{"compound": "gaseous YCp2H⁻", "system": "doublet, anion of: bis(cyclopentadienyl)hydridoyttrium", "method": "ωB97X-D3(BJ)", "Hirshfeld charge on Y [e]": 0.15, "charge on each cyclopentadienyl moiety by Hirshfeld partitioning [e]": -0.43, "Hirshfeld charge on the terminal H atom bonded to the central Y [e]": -0.28, "Hirshfeld spin population on the Y atom": 0.72, "Hirshfeld spin population on each cyclopentadienyl ligand": 0.14, "Hirshfeld ρs of the terminal H at the central Y": 0.01}
{"compound": "gaseous YCl3(thf)", "system": "name: trichloro(tetrahydrofuran)yttrium", "method": "ωB97X-D3(BJ)", "Hirshfeld charge on Y [e]": 0.64, "Hirshfeld charge on each Cl atom [e]": -0.32, "Hirshfeld charge on the THF ligand [e]": 0.33}